Calculated properties

Cu substituting for Zn in Sr4Zn (I4/mmm) (1 in 5) was studied in PET-OMat-S (machine-learned potential), where its substitutional energy equals 0.6 eV.

Within PBEsol, In-site Fe (site 1 of 8) in monoclinic ordered InP0.5As0.5 (Cm, #8) (1/16 substitution) (remark: doubtful: it relaxed to a cell whose proportions differ from the given one's by over 8%) is found to have a substitutional energy of 1.6 eV.

Al-site In (next to 12 Al) in cubic AuAl7 intermetallic (Fm-3m, #225) (1/56 substitution) was studied in AM05 (remark: doubtful: it includes the strain energy of another functional's geometry), where its substitutional energy equals 0.9 eV.

Zn-site Hg (site 1 of 2) in rhombohedral CdZn2S3 (cadmium zinc sulfide) (R3m, #160) (1/8 substitution) was studied in LDA (remark: doubtful: it includes the strain energy of another functional's geometry), where its substitutional energy equals 1.3 eV.